Simulation summary

We ran r²SCAN on barium rhodium germanide (BaRh₂Ge₂) [I4/mmm, No. 139] and found that its elongation of the Wulff shape is 1, its equilibrium crystal shape (ECS) flatness is 1.58, its area fraction of the dominant facet family in the Wulff shape is 41 %, its average surface energy of the equilibrium crystal shape is 1.06 J/m^2, its formation energy of a 5 nm nanoparticle is -0.639 eV atom⁻¹ and its Wulff crystal sphericity is 0.92.